First-principles data

1. Ti substituting for Al at the Σ5 (210)[001] symmetric tilt grain boundary in RuAl with the CsCl structure, 1.19 nm² per solute atom: PBEsol (remark: not checked against measurements) E_seg,min (from a substitutional site in bulk RuAl, negative if bound) -0.01 eV
2. Ni_Al substitutional defect at the coincidence-site interface of RuAl(110) and TiN(111) with Ti termination of TiN, A = 1.64 nm² per solute, coincidence lattice of 13:21 surface meshes, azimuthal rotation 11.3°, TiN strained by 1.7% and -1.2%: r2SCAN (remark: not checked against measurements; an idealized interface, with no sites tried inside the TiN) E_seg,min (from a substitutional site in bulk RuAl, negative if bound) -0.37 eV